With r²SCAN, we obtain for NbAgZn2 in P4/mmm an unscreened intraband plasma energy of 5.64 eV, a minimum unscreened plasma energy over polarizations of 4.43 eV, a lowest plasmon excitation energy of 14.84 eV, a −ε′/ε″ (633 nm) of 0.12, a solar absorptance αs (opaque) of 40 % and a daylight transmission at 10 nm thickness of 29 %.
Calculations on C12H16Br2N4NiO4 in P21/c with r²SCAN+rVV10 yield a nickel site moment of 1.65 Bohr magnetons.
Calculations on Rb2PbBr4 in Pbam with r²SCAN+rVV10 shifted to the HSE06 gap yield an absorption threshold for vertical transitions at α = 1 μm⁻¹ of 4.11 eV, a computed absorption onset energy minus bandgap of 0.45 eV, an absorption threshold for vertical transitions at α = 10 μm⁻¹ of 4.87 eV, an α_direct at λ = 589 nm of 0.00 per μm and a theoretical maximum power conversion efficiency of a 0.5 μm thick solar cell from direct absorption of 0.0 %.
Calculations on PdCu14As in Amm2 with r²SCAN yield an average Pd Bader charge of -0.35 e, an average Cu Bader charge of 0.04 e and an average As Bader charge of -0.25 e.
Calculations on NaPbIn2Br6 in R3 with r²SCAN+rVV10 yield a Pb 6s PDOS per atom integrated over occupied states of 2.0, a centre of gravity of the occupied Pb 6s states with respect to the top of the valence band of -8.33 eV, a Pb 6p PDOS per atom integrated over occupied states of 1.3, an In 5s PDOS per atom integrated over occupied states of 1.7, a centre of gravity of the occupied In 5s states with respect to the top of the valence band of -3.78 eV and an In 5p PDOS per atom integrated over occupied states of 1.1.
Calculations on KEu2TaO6 in C2/m with r²SCAN yield an electric field gradient (EFG) Vzz at potassium nuclei of 2.56 ×10²¹ V/m², a ηQ(K) of 0.55, a K quadrupolar coupling constant CQ (absolute value) of 3.74 MHz, a highest nuclear quadrupole resonance frequency of potassium of 1.96 MHz, an electric field gradient (EFG) Vzz at tantalum nuclei of 21.9 ×10²¹ V/m² and a ηQ(Ta) of 0.03.
Calculations on V4AlC3 MAX phase in P63/mmc with r²SCAN yield a resistivity–mean free path product along the worst axis of 45.1 ×10⁻¹⁶ Ω m².
With r²SCAN+rVV10, we obtain for Ag2BiSnTe4 in P2/m a cell volume per atom of 28 Å³ per atom.
Calculations on SrRh2Cu in R3m with r²SCAN yield a free-carrier plasma frequency of 3.72 eV, an rms Fermi velocity ⟨v_F²⟩^(1/2) of 3.93 ×10⁵ m/s, a figure of merit ρ0λ of 16.1 ×10⁻¹⁶ Ω m², an ωp,min of 1.91 eV, a largest principal value of ωp of 4.35 eV and a resistivity scaling figure of merit ρλ for the best axis of 11.3 ×10⁻¹⁶ Ω m².
With r²SCAN, we obtain for TiPdPt4 in Cmmm a density of states at the Fermi level with spin-orbit coupling of 0.68 per eV per atom.
Calculations on Mn3ZnGa2 in P4/mmm with r²SCAN yield a 3d-projected local density of states at the Fermi level per eV per manganese atom of 0.59, a 3d-projected local density of states at the Fermi level per eV per zinc atom of 0.012, a 4s-projected local density of states at the Fermi level per eV per gallium atom of 0.014 and a 4p-projected local density of states at the Fermi level per eV per gallium atom of 0.22.
With r²SCAN, we obtain for Ga9As8N in P31m a ΔEf of -0.4 eV atom⁻¹.